{"compound": "face-centered cubic platinum", "method": "AM05", "bulk modulus [GPa]": 293, "experimental value": "bulk modulus 278 GPa (compressibility)"}
{"compound": "ordered Mg₀.₅Cd₀.₅Te", "space_group": "R3m, #160", "method": "GGA-PBEsol", "bulk modulus [GPa]": 39}